Task: estimate the HSE result for an Au–Cr defect pair (Au_Si–Crᵢ) in diamond cubic elemental silicon (charge +1, spin 1, about C3v symmetry, nucleus: Cr with 9 Si at 2.49 to 2.77 Å and 1 Au at 2.59 Å, part of the defect and with the most spin) (remark: not checked against measurements; may be spin-contaminated).
Answer: quadrupole coupling eQVzz/h of ⁵³Cr 0.23 MHz